DFT results

orthorhombic Ge2HoNi in Cmcm, (131) surface plane, terminated by Ni over Ge | r²SCAN | work function: 4.2 eV
Mg2AgSn in P4/mmm, (100) surface, ending in AgSn over 2 Mg | r²SCAN | work function: 4.1 eV
Sc2MgZr in P4/mmm, (100) surface, ending in half a plane of MgZr over 2 Sc | r²SCAN | work function: 3.4 eV
V4ZnGeC2 in P-6m2, (0001) surface, ending in Zn over V | r²SCAN | work function: 4.3 eV
CuNi(01$\bar{1}$2) slab in R$\bar{3}$m, rhombohedral, outermost layer CuNi, subsurface CuNi | r²SCAN | work function: 4.5 eV
CoNiSi(001) slab in Pnma, orthorhombic, outermost layer Ni, subsurface Si | r²SCAN | work function: 4.6 eV
high-temperature O$_{5}$V$_{3}$(132) slab in C2/c, monoclinic, outermost layer O5V3, subsurface O5V3 | r²SCAN | work function: 4.6 eV
BFe$_{6}$Ge$_{2}$(10$\bar{1}$0) slab in P$\bar{6}$2m, hexagonal, outermost layer Fe, subsurface Ge | r²SCAN | work function: 4.6 eV
O$_{5}$Ti$_{3}$(001) slab in C2/m, monoclinic, outermost layer O, subsurface TiO | r²SCAN | work function: 3.9 eV
Ti4AlBi2 in I4/mcm, (100) surface, ending in half a plane of Bi over Ti, half a plane of Bi and Ti | r²SCAN | work function: 4.5 eV
XA-type CoFe$_{2}$Si(100) slab, outermost layer FeCo, subsurface FeSi | r²SCAN | work function: 3.9 eV
BNdPt$_{2}$(10$\bar{1}$0) slab in P6$_{2}$22, hexagonal, outermost layer Pt, subsurface Nd$_{2}$B$_{2}$ | r²SCAN | work function: 3.2 eV
AgIn$_{4}$Mg$_{5}$(001) slab in P4/mmm, tetragonal, outermost layer In, subsurface Mg, In, Mg, In, Mg and Ag | r²SCAN | work function: 4.3 eV
YbIrIn5 in P4/mmm, (100) surface, ending in half a plane of In over YbIrIn2 | r²SCAN | work function: 4.0 eV
O$_{5}$Sr$_{2}$Ti$_{2}$(101) slab in P4/mmm, tetragonal, outermost layer TiO, subsurface O | r²SCAN | work function: 2.9 eV
Al$_{3}$Au$_{2}$Hf$_{2}$PtZr(010) slab in Amm2, orthorhombic, outermost layer Al, subsurface ZrPtAl | r²SCAN | work function: 4.1 eV